| Formula | Case | Theory | Remark | Result |
|---|---|---|---|---|
| HF adsorbed on the (131) surface of C54-phase TiSi2 with mixed Si/Ti termination (lattice parameters a < b < c) | - | rev-vdW-DF2 | - | smallest bond length between F of the adsorbate and Ti of the surface 2.13 angstrom; F–H bond length in the adsorbate 1.03 angstrom |
| F2/TiN(100) adsorption system with a bare substrate | coverage 0.86 per nm², reacted: split into 2 × F (on Ti), 1 F-F bond opened | vdW-DF2 | - | shortest F_ads–Ti_surf bond distance 1.84 angstrom |
| TaF5 adsorbed on hydroxylated anatase TiO2(001), with 4.7 terminal OH per nm² | coverage 0.78 per nm², intact | r²SCAN+rVV10 | partly dissociated, with a bond stretched by over 18%; the real surface's reconstruction is left out; a bond of the surface opens | shortest F_ads–Ti_surf bond distance 2.07 angstrom; shortest Ta_ads–O_surf bond distance 1.82 angstrom; shortest hydrogen bond donated by surface O-H groups, H···F distance 2.13 angstrom; maximum change in Ta–F bond length upon adsorption 0.339 angstrom |